the gas-phase reaction [CuH]2 → 2 CuH was studied in a collision-limit estimate on ωB97M-V//PBE0-D3(BJ) (remark: not checked against measurements), where its maximum possible log10 k∞ at 200 °C, k∞ in s⁻¹ equals 2.1, its maximum possible log10 k∞ at 300 °C, k∞ in s⁻¹ equals 4.4 and its maximum possible log10 k∞ at 400 °C, k∞ in s⁻¹ equals 6.0.
Within r2SCAN+rVV10, a rearranged form of bare monoclinic HfO2(001), after adsorbing 8.5 HCl per nm² (1.05 nm² cell) (remark: a rebuilt layer, which a real surface needn't reach; from a provisional projection) is found to have a mean ICOHP in the starting surface of the hafnium–oxygen back bonds that remain intact, surface Hf subsequently bonded to 1 added Cl of -4.99 eV and an ICOHP_avg,after of retained Hf–O back bonds for surface Hf coordinated by 1 added Cl of -4.61 eV.
The reaction InCH3(g) + H* → InH(CH3)* (insertion in a surface bond) at a surface Ga atom on H-terminated GaN(0001) (three out of four top-layer atoms carry H, 1.05 nm² simulation cell) was studied in HSE06-D3(BJ)//r2SCAN+rVV10 (remark: not checked against measurements; other bonds change too), where its reverse activation barrier E_a(rev) equals 1.62 eV.
A substitutional W impurity at the In site in InAs (optimal growth conditions for doping, W at 0 eV and In at -0.54 eV on a chemical-potential scale where the pure elements are 0) was studied in r2SCAN+rVV10 with HSE06 band edges (remark: not checked against measurements), where its formation energy in the +3 charge state with the Fermi level at the valence band maximum equals 2.40 eV, its formation energy in the +2 charge state with the Fermi level at the valence band maximum equals 2.09 eV, its formation energy in the +1 charge state with the Fermi level at the valence band maximum equals 1.97 eV and its formation energy ΔE_f with the Fermi level at the center of the bandgap equals 2.18 eV.
Within transition-state theory with Eckart tunneling on PW6B95-D3(BJ)//ωB97X-D3(BJ), the gas-phase reaction HfCp2Cl2 + Si(OH)3(Si(OH)3) → Hf(Si(OH)3)Cp2Cl + SiCl(OH)3 (second reactant: a molecular model of an oxygen vacancy, which is an Si-Si bond; surface modeled: silica) (remark: not checked against measurements; another of the model's groups binds in the highest saddle, which may lie too low) is found to have a log10(k_∞/cm³ molecule⁻¹ s⁻¹) at 100 °C of -32.1, a log10(k_∞/cm³ molecule⁻¹ s⁻¹) at 200 °C of -29.1, a log10(k_∞/cm³ molecule⁻¹ s⁻¹) at 300 °C of -27.1 and a log10(k_∞/cm³ molecule⁻¹ s⁻¹) at 400 °C of -25.7.
Within r2SCAN+rVV10//rev-vdW-DF2, the reaction CH3NC* → CH3N* + C* on Al-terminated RuAl(100) (remark: not checked against measurements) is found to have a reaction energy with each species adsorbed separately of 0.47 eV.
the aqueous conversion of [In(C2H8N2)(OH)(H2O)3]²⁺ (octahedral, singlet, ligand bound by 2 amine N) to [In(C2H8N2)(OH)(H2O)2]²⁺ (trigonal bipyramidal, singlet, ligand bound by 2 amine N) (balanced by liquid water; ligand, in any protonation state: ethylenediamine) was studied in ωB97M-V/SMD//B3LYP-D4 with no outer waters (remark: not checked against measurements), where its change in standard Gibbs free energy at 25 °C equals 20.8 kJ mol⁻¹.
the aqueous half-reaction [Ti(OH)4(H2O)2] + e⁻ ⇌ [Ti(OH)4(H2O)2]⁻ was studied in PBE0-D3(BJ)/SMD//B3LYP-D4 with 12 explicit outer waters (remark: the method's mean absolute error on like measurements is 0.19 V), where its standard redox potential (vs. SHE) equals -0.75 V.